hybrid DFT (HSE06) predicts that O on As's site next to S on As's site in zinc-blende GaAs (space group F-43m) (charge +1, spin 1/2, about Cs symmetry, nucleus: As with 4 Ga at 2.45 to 2.46 Å, 6.23 Å from the atom with the most spin, mean of 2 alike) (remark: this charge is never the stable one; the isotropic part lacks core polarization; in a test radical the isotropic part was over 25% off the all-electron value) has a smallest-magnitude principal value of the ⁷⁵As hyperfine tensor of 31.7 MHz, a principal HFCC A(⁷⁵As), intermediate in magnitude of 32.7 MHz and a ⁷⁵As A-tensor principal value A3 (ordered by increasing magnitude) of 50.3 MHz.